Calculated properties

rhombohedral Co1 O2 (space group R-3m, no. 166) | r2SCAN | magnetic moment per atom 0.33 μ_B/atom
CrNi5 (space group P4/mmm), (101) surface, 9.5 Å film | HSE06 (remark: doubtful) | magnetic moment per atom 1.01 μ_B/atom
tetragonal Br1 Cl5 Cs2 Os1 (space group I4mm, no. 107), (100) slab, 3.6-Å-thick slab | HSE12s | magnetic moment per atom 0.22 μ_B/atom
monoclinic Fe5 Pb1 (space group P2/m, no. 10) | PBEsol | magnetic moment per atom 1.87 μ_B/atom
triclinic Fe6 Ni4 Pd3 Pt1 (space group P1, no. 1) | r2SCAN | magnetic moment per atom 1.59 μ_B/atom
orthorhombic Co3 Fe2 Ge1 Mn6 (space group Amm2, no. 38) | optPBE-vdW | magnetic moment per atom 1.86 μ_B/atom
orthorhombic Co4 Fe1 Ir1 (space group Pmmm, no. 47) | OFR2 (remark: not the ground state) | magnetic moment per atom 1.51 μ_B/atom
Ba3RuFe2O9 (space group P-3m1) | r2SCAN | magnetic moment per atom 0.79 μ_B/atom
Sn1 V1, slab model of the (10-11) surface, ≈8 Å thick, Sn → Ge substitution at the outermost Sn sites | r2SCAN (remark: doubtful) | magnetic moment per atom 0.03 μ_B/atom
monoclinic Ca1 Ga1 Ir1 O6 Sr1 (space group Cm, no. 8) | r2SCAN | magnetic moment per atom 0.20 μ_B/atom
hexagonal Ni3 Pt2 Y1 (space group P6/mmm, no. 191) | PBEsol | magnetic moment per atom 0.15 μ_B/atom
trigonal Cs1 F6 Fe1 Ga1 (space group P312, no. 149), (11-20) slab, 10.8-Å-thick slab | HSE06 | magnetic moment per atom 0.44 μ_B/atom
tetragonal Cu1 Sb2 U1 (space group P4/nmm, no. 129) | BEEF-vdW | magnetic moment per atom 0.61 μ_B/atom
monoclinic Ge3 Ni2 O8 (space group C2/m, no. 12) | r2SCAN | magnetic moment per atom 0.31 μ_B/atom
Fe3PtN (space group Pm-3m) | TM | magnetic moment per atom 1.65 μ_B/atom; vs measured: saturation moment per atom 1.58 μB (fcc)
tetragonal Mn1 Pt2 Sc1 (space group I4/mmm, no. 139), (100) slab, 4.1-Å-thick slab | TM | magnetic moment per atom 1.16 μ_B/atom
ilmenite-type NaMnCl3, (10-11) slab, 21.6-Å-thick slab | r2SCAN | magnetic moment per atom 1.00 μ_B/atom
hexagonal Ge1 Mn1 Ta1 (space group P-62m, no. 189), (10-10) slab, 5.6-Å-thick slab | PBEsol | magnetic moment per atom 0.43 μ_B/atom
monoclinic F4 Fe1 Mg1 (space group C2/c, no. 15), (001) slab, 7.1-Å-thick slab | r²SCAN+rVV10 | magnetic moment per atom 0.67 μ_B/atom
orthorhombic Mn1 Pt2 Zn8 (space group Immm, no. 71), (010) slab, 10.5-Å-thick slab | r²SCAN+rVV10 (remark: not the ground state) | magnetic moment per atom 0.35 μ_B/atom
rhombohedral Fe2 La1 Si1 (space group R3m, no. 160) | r²SCAN+SOC | magnetic moment per atom 0.79 μ_B/atom
CrAg8 (space group I4/mmm), (001) surface, 4.1 Å film | HSE06 | magnetic moment per atom 0.55 μ_B/atom
tetragonal Au6 Nb1 Ni1 (space group P4/mmm, no. 123) | LDA | magnetic moment per atom 0.00 μ_B/atom
hexagonal Mn1 Sb1 Ti1 (space group P6_3/mmc, no. 194) | PBEsol (remark: doubtful) | magnetic moment per atom 0.62 μ_B/atom